{"formula": "Sc3OsRuAu", "sg": "I4/mmm", "xc": "vdW-DF2", "remark": "doubtful: it includes the strain energy of another functional's geometry", "energy of mixing from Sc3Ru2Au and Sc3Os2Au in the P4/mmm structure [meV/atom]": -2.908}